First-principles data

RuAl (ruthenium monoaluminide) (No. 221), ledge along [001] on the (110)-oriented surface, not reconstructed, height of one monolayer | LDA on rescaled PBEsol geometries (remark: not checked against measurements; fitted to a few narrow terraces) | A in the step energy per length β(w) = β0 + A/w² (w = terrace width): 826 meV Å
Rh (metallic rhodium) (No. 225), ledge along [010] on the (100)-oriented surface, not reconstructed, height of one monolayer | GGA-PBEsol (remark: not checked against measurements; not resolved from the numerical error) | A in the step energy per length β(w) = β0 + A/w² (w = terrace width): 116 meV Å
TiN (Fm-3m), step along [010] on the (100) surface, unreconstructed, one layer high | LDA on rescaled PBEsol geometries (remark: not checked against measurements; fitted to a few narrow terraces) | A in the step energy per length β(w) = β0 + A/w² (w = terrace width): 832 meV Å
Mo (molybdenum) (No. 229), ledge along [1-11] on the (110)-oriented surface, not reconstructed, height of one monolayer | RPBE on rescaled PBEsol geometries (remark: not checked against measurements; not resolved from the numerical error) | A in the step energy per length β(w) = β0 + A/w² (w = terrace width): -95 meV Å